Calculated properties

| Compound | Symmetry | System | Functional | Remark | Result |
|---|---|---|---|---|---|
| Al$_3$BN$_2$P$_2$ | P3m1 | neutral hydrogen interstitial defect ($\mathrm{H_{i}}$), 32-atom cell, from the pure elements | MACE-MPA-0 (machine-learned potential) | - | formation energy 0.58 eV |
| TiAg$_4$(100) surface | I4/m | 9.6 Å film | r²SCAN | - | density of states within about 0.2 eV of the Fermi level 0.705 states/eV per atom |
| In$_2$MnZr$_2$Se$_6$ | C2/m | - | r²SCAN | - | volume 27.0 Å³/atom |
| 2H-Au | - | - | optB86b-vdW | doubtful | density of states within about 0.4 eV of the Fermi level 0.323 states/eV per atom |
| Ta2V3Co | R-3m | neutral V vacancy, 24-atom cell, from the pure elements | MS-B86bl | doubtful: it includes the strain energy of another functional's geometry | formation energy 2.60 eV |
| Sc5CuZn4 | P4/mmm | (101) surface, 9.6 Å film | HSE06 | - | work function 3.53 eV |
| C15 ScIr$_2$ | - | yttrium at the scandium position ($\mathrm{Y_{Sc}}$), 1 in 8 | r²SCAN | - | density of states within about 0.4 eV of the Fermi level 0.753 states/eV per atom |
| K5CoSeO2 | P4/mmm | neutral selenium vacancy, 36-atom supercell | r²SCAN | - | net spin moment of the cell 8 μB; largest spin moment on one atom 1.758 μB |